Computed values

When cobalt-doped tetragonal ZrO$_{2}$ (space group P42/nmc) with Co on 9.38% of its cation sites and compensating vacancies on 4.69% of its O sites (cell and ions relaxed to zero stress, single Zr$_{29}$Co$_{3}$O$_{61}$ SQS cell) is calculated with DFT-HSE06 (remark: not checked against measurements; the tetragonal cell is distorted, and is tetragonal only on average), the theoretical energy gap (counting any defect levels) is 4.3 eV.
When wurtzite Al0.75Sc0.25N with Gd on 12.5% of the cation sites (stress-free, one quasi-random Al30Sc12Gd6N48 cell) is calculated with DFT-HSE06 (remark: this method missed its lab check; 4f levels left out), the theoretical energy gap (counting any defect levels) is 4.3 eV.
We ran HSE06 on r²SCAN+rVV10 geometries on vacancy-compensated Sr-doped Pca2₁ HfO$_{2}$ (Sr on 6.25% of cation sites, vacancies on 3.12% of O sites) with the dopants filling adjacent cation planes normal to b in turn (supercell of Hf$_{30}$Sr$_{2}$O$_{62}$, σ$_{ij}$ = 0 for all components) (remark: not checked against measurements) and found that its theoretical energy gap (counting any defect levels) is 5.0 eV.
When wurtzite Al0.75Sc0.25N with Mg on 18.8% of the cation sites and compensating vacancies on 6.25% of the N sites (stress-free, one quasi-random Al27Sc12Mg9N45 cell) is calculated with HSE06 on r²SCAN+rVV10 geometries (remark: this method missed its lab check), the theoretical energy gap (counting any defect levels) is 2.0 eV.
We ran DD-PBE0 on r²SCAN+rVV10 geometries on perovskite CaTiO$_{3}$ with 1 Ti replaced by Ge in a supercell of 8 formula units (fully relaxed, space group P-1) (remark: not checked against measurements) and found that its theoretical energy gap is 4.0 eV.
When 2L BN (parallel, Ab/Bc) (with +1% biaxial strain applied, stacking notation starts at the bottom, capitals mark anions) is calculated with rev-vdW-DF2 with spin-orbit coupling (remark: not checked against measurements), the theoretical energy gap is 4.4 eV.
When layered hexagonal Al$_{0.67}$Sc$_{0.33}$N doped with 8.33 cat% Ga, held flat (Al$_{28}$Sc$_{16}$Ga$_{4}$N$_{48}$ SQS supercell, one configuration, coherent with wurtzite (0001) at +1% biaxial strain) is calculated with HSE06 on r²SCAN+rVV10 geometries (remark: this method missed its lab check), the theoretical energy gap (counting any defect levels) is 2.6 eV.
When (Al, H) co-doped rutile TiO$_{2}$ (1 Ti-site Al and 1 interstitial H in 8 f.u.) ((110) epilayer commensurately strained on SnO$_{2}$, most stable atomic arrangement identified, sp. gr. P1) is calculated with DFT-PBEsol (remark: not checked against measurements), the theoretical energy gap is 2.4 eV.
When cubic rock salt Al$_{0.75}$Sc$_{0.25}$N:O (O on 6.25% of anion sites) with compensating cation vacancies on 2.08% of cation sites (cell and ions relaxed to zero stress, single Al$_{35}$Sc$_{12}$N$_{45}$O$_{3}$ SQS cell) is calculated with DFT-r2SCAN (remark: the same calculation in HSE06 missed its lab check), the theoretical energy gap (counting any defect levels) is 2.3 eV.
We ran DFT-HSE06 on wurtzite AlN with Zn on 25% of the cation sites and Zr on 25% of the cation sites (stress-free, one quasi-random Al24Zn12Zr12N48 cell) (remark: this method missed its lab check) and found that its theoretical energy gap (counting any defect levels) is 2.9 eV.
When layered hexagonal (held flat) Al0.67Sc0.33N with Mg on 2.08% of the cation sites and Hf on 2.08% of the cation sites (stress-free, one quasi-random Al30Sc16HfMgN48 cell) is calculated with HSE06 on r²SCAN+rVV10 geometries (remark: this method missed its lab check), the theoretical energy gap (counting any defect levels) is 2.8 eV.
We ran DFT-HSE06 on La-W co-doped m-ZrO$_{2}$ (P21/c), 6.25 cat% La and 3.12 cat% W (cell and ions relaxed to zero stress, single Zr$_{29}$La$_{2}$WO$_{64}$ SQS cell) (remark: not checked against measurements) and found that its theoretical energy gap (counting any defect levels) is 4.4 eV.
We ran HSE06 on r²SCAN+rVV10 geometries on In-doped wurtzite AlN with In on 16.7% of cation sites ((0001) thin film, +1% epitaxial strain, one Al$_{40}$In$_{8}$N$_{48}$ SQS supercell, lowest unconstrained path found for ferroelectric switching of 48 f.u.) and found that its theoretical energy gap (at the transition state) is 3.8 eV.
When (Ca, Zr)-codoped w-AlN with Ca on 25% and Zr on 25% of cation sites (cell and ions relaxed to zero stress, single Al$_{24}$Ca$_{12}$Zr$_{12}$N$_{48}$ SQS cell) is calculated with HSE06 on r²SCAN+rVV10 geometries (remark: this method missed its lab check), the theoretical energy gap (counting any defect levels) is 2.5 eV.
We ran HSE06 on r²SCAN+rVV10 geometries on the polar Pca2₁ phase of ZrO$_{2}$ with 12.5 cat.% Al and compensating vacancies on 3.12% of O sites (no applied stress, one quasirandom Zr$_{28}$Al$_{4}$O$_{62}$ supercell, lowest-energy route found for polarity inversion of 32 f.u., path unconstrained) (remark: the polar phase is strongly distorted) and found that its theoretical energy gap (at the transition state) is 5.1 eV.
When rutile-type TiO$_{2}$ with 1 Be on the Ti sublattice and 2 F on the O sublattice per 8-formula-unit cell (space group Cm, lowest-energy configuration sampled, fully relaxed at zero pressure) is calculated with DD-PBE0 on r²SCAN+rVV10 geometries (remark: not checked against measurements), the theoretical energy gap is 3.7 eV.
We ran DFT-r2SCAN on aluminum-doped tetragonal ZrO$_{2}$ (space group P42/nmc) with Al on 6.25% of its cation sites and compensating vacancies on 1.56% of its O sites (in-plane cell vectors of the polar phase's (111) plane scaled by -1% biaxial strain, own orientation of lowest energy, one special quasi-random Zr$_{30}$Al$_{2}$O$_{63}$ cell) (remark: not checked against measurements) and found that its theoretical energy gap (counting any defect levels) is 4.3 eV.
We ran DFT-PBEsol on neodymium-doped HfO$_{2}$, monoclinic P21/c polymorph, 6.25% cation-site substitution, 1.56% of O sites vacant as compensation (in-plane cell vectors of the polar phase's (111) plane scaled by +2% biaxial strain, own orientation of lowest energy, one special quasi-random Hf$_{30}$Nd$_{2}$O$_{63}$ cell) (remark: not checked against measurements; 4f levels left out) and found that its theoretical energy gap (counting any defect levels) is 3.6 eV.
We ran DFT-PBEsol on layered hexagonal (held flat) AlN with Zn on 8.33% of the cation sites and Si on 8.33% of the cation sites (stress-free, one quasi-random Al40Zn4Si4N48 cell) (remark: the same calculation in HSE06 missed its lab check) and found that its theoretical energy gap (counting any defect levels) is 3.0 eV.
We ran DFT-r2SCAN on tetragonal (P42/nmc) HfO$_{2}$ co-doped with 6.25 at.% Al and 6.25 at.% Ta (cation basis) (cell and ions relaxed to zero stress, single Hf$_{28}$Al$_{2}$Ta$_{2}$O$_{64}$ SQS cell) (remark: not checked against measurements; the tetragonal cell is distorted, and is tetragonal only on average) and found that its theoretical energy gap (counting any defect levels) is 4.3 eV.
We ran HSE06 on r²SCAN+rVV10 geometries on the polar Pca2₁ phase of ZrO$_{2}$ with 3.12 cat.% Sr and compensating vacancies on 1.56% of O sites ((001)-oriented film at -1% epitaxial strain, biaxial, one Zr$_{31}$SrO$_{63}$ special quasirandom structure, uniform switching through the Pbcm phase, oxygen ions passing through the cation planes) and found that its theoretical energy gap (at the transition state) is 4.9 eV.
We ran HSE06 on r²SCAN+rVV10 geometries on the polar Pca2₁ phase of HfO$_{2}$ with 3.12 cat.% Sn (no applied stress, one quasirandom Hf$_{31}$SnO$_{64}$ supercell, lowest-energy route found for polarity inversion of 32 f.u., path unconstrained) and found that its theoretical energy gap (at the transition state) is 5.7 eV.
When Ti-doped monoclinic ZrO$_{2}$ (P21/c) with 6.25% of cation sites substituted (in-plane cell vectors of the polar phase's (111) plane scaled by -1% biaxial strain, own orientation of lowest energy, one special quasi-random Zr$_{30}$Ti$_{2}$O$_{64}$ cell) is calculated with r²SCAN+rVV10 (remark: not checked against measurements; the monoclinic phase is strongly distorted), the theoretical energy gap (counting any defect levels) is 3.8 eV.
We ran DFT-PBEsol on Mg-substituted rutile TiO$_{2}$ (8-f.u. supercell, 2 Mg_Ti, 2 oxygen vacancies) (energetically preferred among sampled configurations, mechanically free, P1 structure) (remark: not checked against measurements; the rutile cell is probably only metastable) and found that its theoretical energy gap is 2.6 eV.
We ran HSE06 on r²SCAN+rVV10 geometries on La-doped wurtzite GaN with La on 16.7% of cation sites ((0001) thin film, +3% epitaxial strain, one Ga$_{40}$La$_{8}$N$_{48}$ SQS supercell, lowest unconstrained path found for ferroelectric switching of 48 f.u.) and found that its theoretical energy gap (at the transition state) is 2.2 eV.
We ran DFT (LDA) on layered hexagonal AlN doped with 8.33 cat% Lu, held flat (Al$_{44}$Lu$_{4}$N$_{48}$ SQS supercell, one configuration, coherent with wurtzite (0001) at +1% biaxial strain) (remark: the same calculation in HSE06 missed its lab check) and found that its theoretical energy gap (counting any defect levels) is 2.7 eV.
We ran HSE06 on r²SCAN+rVV10 geometries on calcium-doped Hf$_{0.5}$Zr$_{0.5}$O$_{2}$, monoclinic P21/c polymorph, 3.12% cation-site substitution, 1.56% of O sites vacant as compensation (in-plane cell vectors of the polar phase's (001) plane scaled by +1% biaxial strain, own orientation of lowest energy, one special quasi-random Zr$_{16}$Hf$_{15}$CaO$_{63}$ cell) (remark: not checked against measurements) and found that its theoretical energy gap (counting any defect levels) is 5.3 eV.
We ran HSE06 on r²SCAN+rVV10 geometries on Ga–Sc co-doped polar o-phase Hf$_{0.5}$Zr$_{0.5}$O$_{2}$ (Pca2_1) with Ga on 3.12% and Sc on 3.12% of cation sites, compensated by vacancies on 1.56% of O sites (mechanically free, single SQS configuration Hf$_{15}$Zr$_{15}$GaScO$_{63}$, uniform polarization flip, spacer layers turn polar and polar layers turn into spacers) (remark: the band's highest image may be no saddle; another path to the same state is lower) and found that its theoretical energy gap (at the transition state) is 5.1 eV.
When tetragonal (P42/nmc) HfO2 with Si on 3.12% of the cation sites (stress-free, one quasi-random Hf31SiO64 cell) is calculated with HSE06 on r²SCAN+rVV10 geometries (remark: not checked against measurements), the theoretical energy gap (counting any defect levels) is 6.3 eV.
When the 16-formula-unit anatase TiO$_{2}$ cell containing 1 substitutional La_Ti and 1 interstitial H_i (unstressed, most stable arrangement identified, Pm space group) is calculated with HSE06 on r²SCAN+rVV10 geometries (remark: not checked against measurements), the theoretical energy gap is 3.6 eV.
We ran DFT-r2SCAN on P42/nmc-phase ZrO$_{2}$ with 6.25% Ge cation substitution and uncompensated vacancies on 3.12% of the O sites (cell and ions relaxed to zero stress, single Zr$_{30}$Ge$_{2}$O$_{62}$ SQS cell) (remark: not checked against measurements) and found that its theoretical energy gap (counting any defect levels) is 3.0 eV.
We ran HSE06 on r²SCAN+rVV10 geometries on (Zn, V)-codoped w-AlN with Zn on 16.7% and V on 8.33% of cation sites (no applied stress, one quasirandom Al$_{36}$Zn$_{8}$V$_{4}$N$_{48}$ supercell, lowest-energy route found for polarity inversion of 48 f.u., path unconstrained) and found that its theoretical energy gap (at the transition state) is 1.6 eV.